DFT results

Formula & Space group & Functional & σ_abs/V for a small spherical nanoparticle in water at λ = 400–700 nm [μm²/μm³] & σ_abs/V for a small spherical nanoparticle in water at λ = 700–1350 nm [μm²/μm³] \\
\hline
CuN2Ti4Zn & P-6m2 & DFT-r2SCAN & 15 & 6.0 \\
Ni12P7Sc2 & P-6 & DFT-r2SCAN & 17 & 6.1 \\
Al5PdPtSr & Imm2 & DFT-r2SCAN & 17 & 5.1 \\
Cu2Eu & Imma & DFT-r2SCAN & 22 & 5.4 \\